[r2SCAN] MgN2Zr in No. 227: incompressibility = 190 GPa
[LDA] AlB5Ti4 in No. 63: incompressibility = 217 GPa
[r2SCAN] N3ScTi2 in No. 12: incompressibility = 267 GPa
[r2SCAN] Th2Ni2In in Cmmm: incompressibility = 95 GPa
[r²SCAN+rVV10] Mo2O8Zr in No. 5: incompressibility = 74 GPa [expt.: Mo2O8Zr (ε): bulk modulus 74 GPa]
[PBEsol] ZrIrSi in Pnma: incompressibility = 218 GPa
[r2SCAN] Au3NiPb4Sc4 in No. 121: incompressibility = 90 GPa
[r²SCAN+rVV10] Ag2I4Mg in No. 82: incompressibility = 19 GPa
[r2SCAN] AlBaNbO6Sr in No. 216: incompressibility = 180 GPa
[r2SCAN] CdH12Mg3Na4 in No. 14: incompressibility = 41 GPa
[r²SCAN+rVV10] AcCsO2 in No. 166: incompressibility = 66 GPa
[r²SCAN+rVV10] La8SiTe7 in Fm-3m: incompressibility = 59 GPa
[r²SCAN+rVV10] Al12Cs3N9O5 in No. 111: incompressibility = 30 GPa
[r2SCAN] P2Pd2Tl in No. 139: incompressibility = 43 GPa
[r2SCAN] Mg3O6Te in No. 206: incompressibility = 144 GPa
[r2SCAN] hexagonal CoNiP in No. 189: incompressibility = 237 GPa
[r²SCAN+rVV10] Au18Ba3Rb2 in No. 166: incompressibility = 60 GPa
[r²SCAN+rVV10] B2Ba5BeN6 in No. 139: incompressibility = 74 GPa
[r2SCAN] Nb2Se3 in No. 11: incompressibility = 71 GPa
[r2SCAN] Co12Ni9Te4 in No. 99: incompressibility = 109 GPa
[r²SCAN+rVV10] Ag5BiCs12CuSe4Ta5Te20 in No. 22: incompressibility = 16 GPa
[r2SCAN] BaBiO6Sb in No. 149: incompressibility = 86 GPa
[r2SCAN] Mo8RuZn in C2/m: incompressibility = 247 GPa
[r2SCAN] GaGeIrNiSr in No. 129: incompressibility = 114 GPa